Formula	Symmetry	Theory	Formation energy [eV/atom]
CdSc2S4	Fd-3m	PBE0	-1.79
Hg3Se2Br2	C2/m	LDA	-0.33